r2SCAN predicts that MnNi2Co (space group I4/mmm) has a density of states within about 0.2 eV of the Fermi energy of 0.797 states/eV per atom, an avg. Fermi velocity v_F of 3.142 10⁵ m/s, a spin polarization near the Fermi level of -47.56 % and a maximum local spin moment of 3.372 μB.
LDA (VWN) gives trigonal Cd3SeTe2 (space group P-3m1, trigonal) a density of states within about 0.2 eV of the Fermi energy of 0.432 states/eV per atom.
r2SCAN+D3(BJ) gives trigonal WNb2S4Se2 (space group P3m1, trigonal) ((0001)-plane biaxial strain: +4.5%, cell clamped out of plane) a mean NN distance of 2.528 Å, a minimum first-shell distance around W of 2.568 Å and a maximum first-shell W–neighbour separation r_max of 2.569 Å.
HSEsol gives orthorhombic Au4Li3 (space group Immm, orthorhombic) a density of states within about 0.2 eV of the Fermi energy of 0.210 states/eV per atom.
WC predicts that cubic Ta3Ni (space group Pm-3n, cubic) has a density of states within about 0.2 eV of the Fermi energy of 0.982 states/eV per atom.
PET-OMat-S (machine-learned potential) predicts that tetragonal Rb2TlGaCl6 (space group P4/mmm, tetragonal) has a lowest ω_opt(Γ) (< 0 if imaginary) of -137.7 cm^-1.
LDA predicts that SnB2O3F2 (space group P31m) has an E_form of -2.8 eV per atom.
PET-OMat-S (machine-learned potential) predicts that orthorhombic Cu2GaAlSe4 (space group Aem2, orthorhombic) has a bulk elastic modulus of 60 GPa.
PBEsol+D3 gives BaCa3Se4 (space group Imma) (remark: doubtful: it includes the strain energy of another functional's geometry) an E_form of -2.1 eV per atom.
PBEsol predicts that orthorhombic SnPbGe4Si10 (space group Amm2, orthorhombic) (biaxial ε_∥ = +0.75%, (010) plane) has a mean atomic volume of 23 Å³ per atom.
HSE06 gives tetragonal NbTiN (space group P4/nmm, tetragonal) (at the lattice parameters of NbCrN) a density of states within about 0.2 eV of the Fermi energy of 0.547 states/eV per atom, a C11 of 496.3 GPa, a C12 of 300.9 GPa, a C13 of 395.3 GPa and a C44 of 139.4 GPa.
HSE06 predicts that B20 chromium monogermanide (space group P213, cubic) (tetrahedral spin order) (remark: doubtful: it includes the strain energy of another functional's geometry) has a magnetic energy difference ΔE vs. the FM-start calculation of -32.96 meV per Cr atom.
MACE-MPA-0 (machine-learned potential) gives monoclinic Hf4VCrN4 (space group Cm, monoclinic) a VRH shear modulus G of 112.1 GPa, a polycrystalline Young's modulus (Hill) of 285.8 GPa, a VRH Poisson's ratio of 0.275, a longitudinal wave velocity of the polycrystalline aggregate of 5.596 km/s, a polycrystalline transverse sound velocity of 3.117 km/s and a θ_D^el of 444.5 K.
SG4 predicts that stannite Cu2HgGeS4 (biaxial ε_∥ = -1%, (100) plane) (remark: doubtful: the gap is so narrow that the bands may be crossed or inverted) has a theoretical E_g (direct) of 0.064 eV. Measurements on unstrained Cu2HgGeS4 (high-temperature orthorhombic, Pmn21) find a band gap of 1.6 eV.
r2SCAN predicts that Cd5Be2STe6 (space group Cm) has a m_e* of 0.14 m_e.
HSE06 gives hexagonal GeSb4Te7 (space group P-3m1) (+1.5% shear strain between [0001] and [1-100]) a theoretical E_g (direct) of 0.553 eV.
MACE-MPA-0 (machine-learned potential) gives tetragonal Mg2ZrRu4Ge (space group P4/mmm, tetragonal) a bulk elastic modulus of 157 GPa.
PBEsol gives rhombohedral SrZnC2O6 (space group R-3, rhombohedral) a theoretical energy band gap of 4.0 eV.
PBEsol predicts that cubic KYbBr3 (space group Pm-3m, cubic) (biaxial ε_∥ = +1.5%, (111) plane) (remark: 4f levels left out) has a half-trace of the in-plane stress tensor (compression negative) of 0.455 GPa.
optB88-vdW predicts that tetragonal W8Pt (space group I4/mmm, tetragonal) has a density of states within about 0.2 eV of the Fermi energy of 0.822 states/eV per atom.
r2SCAN+rVV10 predicts that monoclinic K3GaH2F4 (space group C2/m, monoclinic) has a hole effective mass (harmonic mean over directions) of 2.365 m_e.
HSE06 predicts that tetragonal TiMo4Ge3 (space group I4/mmm, tetragonal) (at the lattice parameters of TiRu4Ge3) has a bulk elastic modulus of 318 GPa.
PET-OMat-S (machine-learned potential) gives rhombohedral MnZrO3 (space group R3c, rhombohedral) (biaxial ε_∥ = -0.75%, (0001) plane) a mean atomic volume of 12 Å³ per atom.
PBEsol gives monoclinic Zn2SeTe (space group Cm, monoclinic) (at the lattice parameters of Mn2SeTe) a m_e* of 0.08 m_e.